Simulation summary

crystal & space group & theory & result \\
\hline
HfSn & P213 & G0W0@HSE06 with spin-orbit coupling & margin of the class by G0W0 0.06 eV \\
LaY3S6 & P21/m & r2SCAN's bands fitted to HSE06's (with spin-orbit coupling) & band gap of the bands used, in HSE06 with spin-orbit coupling 1.84 eV \\
LaHf2F11 & Ibam & r2SCAN+rVV10 & density 5.42 g/cm³; energy above competing phases 35 meV/atom; cohesive energy 6.16 eV/atom \\
NaScSnO4 & Pmc21 & HSE & lattice thermal conductivity in its best direction at 300 K by the Boltzmann equation in HSE06 11.96 W/(m K) \\